Computed values

Ga2TeSe (P-3m1), sheet, 4 layers by PBE+D3(BJ) → E_vac − E_VBM 4.74 eV
AlBN2 (0 1 0) surface (Pmc21, #26), 20.1 Å film by hybrid DFT (HSE06) → E_vac − E_VBM 6.01 eV
MgSc2GeO6 (0 1 0) surface (P21/c, #14), 5.3 Å film by hybrid DFT (HSE06) → E_vac − E_VBM 7.36 eV
ordered Hf0.5Ti0.5O2 (1 1 0) surface (I41/amd, #141), 4.8 Å film by DFT (LDA) → E_vac − E_VBM 7.69 eV
rock-salt calcium monoselenide (0 0 1) surface (Fm-3m, #225), 17.9 Å film by RPBE → E_vac − E_VBM 4.59 eV
In3Al3P3Sb2As (10-10) surface (P31m, #157), 6.3 Å film by RPBE+D3 → E_vac − E_VBM 5.04 eV
perovskite BaZrS3 (Pnma), (100) surface, 10.8 Å film by AM05 → E_vac − E_VBM 5.59 eV
zirconium triselenide (ZrSe3) (P21/m, #11), two-dimensional (2D) nanosheet, 1 layer by DFT (LDA) → E_vac − E_VBM 5.45 eV
MgZn2Te3 (11-20) surface (P3m1, #156), 8.9 Å film by r2SCAN+rVV10 → E_vac − E_VBM 5.66 eV
rhombohedral BiAlO3 (11-20) surface (R3c, #161), 5.4 Å film by DFT (r2SCAN) → E_vac − E_VBM 4.71 eV
Ga3SeS2, two-dimensional (2D) nanosheet by HSE06@PBE → E_vac − E_VBM 6.38 eV
anatase HfO2 (I41/amd), (100) surface, 6.0 Å film by PBE0@PBE → E_vac − E_VBM 8.05 eV